DFT results

At the r²SCAN+rVV10 level, a Si atom (in H6NSi3; bonded to 2 H and N, and to Mo of the surface) of reacted trisilylamine (split into H6NSi3 (on Mo and O) and 3 × H (on Mo)) on 0.5 ML O(3-fold hollow)/Mo(110)-(2×1) (coverage 0.89 per nm²) (remark: other products may be lower) shows a d_Si-H of 1.49 Å, a d_Si-N of 1.80 Å, a d(Si–Mo_surf) of 2.64 Å and a height relative to the topmost heavy atom of the surface before adsorption of 1.4 Å.
According to r²SCAN+rVV10, a Si atom (in C4H13N2Si; bonded to H and 2 N, and to Si of the surface) of the adsorbed product of the step Si-H* + SiH(NMe2)3 → Si-SiH(NMe2)2* + HNMe2 on Si(100)-(2×1), with one H on each dimer atom (coverage 0.85 per nm²) (remark: the product may have lower forms) has a d_Si-H of 1.48 Å, a d_Si-N of 1.72 Å, a d(Si_ads–Si_surf) of 2.36 Å and a height relative to the topmost heavy atom of the surface before adsorption of 2.4 Å.
According to r²SCAN+rVV10, a surface Si atom (bonded to H, 3 Co and 3 Si; level with the adsorbate-free surface's top heavy atom) beside reacted GeH4 (split into GeH2 (on Co and Si) and 2 × H (on Si)) on bare CoSi2(111), ending in a Si-Co-Si trilayer (coverage 0.91 per nm²) (remark: other products may be lower) has a d_Si-H of 1.50 Å, a length of the shortest silicon–cobalt bond of 2.28 Å, a Si-Co bond length (max) of 2.31 Å, a length of the shortest silicon–silicon bond of 2.54 Å and a d_max(Si–Si) of 2.59 Å.
According to r²SCAN+rVV10, a Si atom (in SiH; bonded to H, and to 3 Ir of the surface) of reacted SiH4 (split into SiH (on Ir) and 3 × H (on Ir)) on clean Ir(111) (coverage 0.98 per nm²) (remark: other products may be lower) has a d_Si-H of 1.48 Å, a minimum Si–Ir bond distance to the substrate of 2.28 Å, a distance from Si to the farthest surface Ir atom bonded to it of 2.32 Å and a height relative to the topmost heavy atom of the surface before adsorption of 1.8 Å.
At the r²SCAN+rVV10 level, a Si atom (bonded to 2 H and I, and to O of the surface) of intact adsorbed SiH2I2 on a-Al2O3 functionalized with OH at 7.2 groups/nm² (coverage 0.90 per nm²) (remark: one small patch, and a learned potential made the glass; the surface is metastable, as it has a lower form; partly dissociated, with a bond stretched by over 18%; a bond of the surface opens) shows a d_Si-H of 1.47 Å, a d_Si-I of 2.45 Å, a d(Si–O_surf) of 1.80 Å and a height relative to the topmost heavy atom of the surface before adsorption of 0.3 Å.
According to r²SCAN+rVV10, a Si atom (in ClH2Si; bonded to 2 H and Cl, and to O of the surface) of the adsorbed product of the step O-SiMe3* + SiH2Cl2 → O-SiH2Cl* + SiMe3Cl (earlier: SiMe3(NMe2) binds at O-H and loses NMe2 as HNMe2) on α-cristobalite SiO2(101) surface with 4.9 single silanol groups per nm² (coverage 0.61 per nm²) (remark: the product may have lower forms) has a d_Si-H of 1.47 Å, a d_Si-Cl of 2.06 Å, a d(Si–O_surf) of 1.61 Å and a height relative to the topmost heavy atom of the surface before adsorption of 1.2 Å.
At the r²SCAN+rVV10 level, a Si atom (in H3NSi3; bonded to H and N, and to 3 Ru of the surface) of reacted trisilylamine (split into H6NSi3 (on Ru) and 3 × H (on Ru)) on bare Ru(0001) (coverage 0.99 per nm²) (remark: other products may be lower) shows a d_Si-H of 1.49 Å, a d_Si-N of 1.82 Å, a minimum Si–Ru bond distance to the substrate of 2.36 Å, a distance from Si to the farthest surface Ru atom bonded to it of 2.65 Å and a height relative to the topmost heavy atom of the surface before adsorption of 1.9 Å.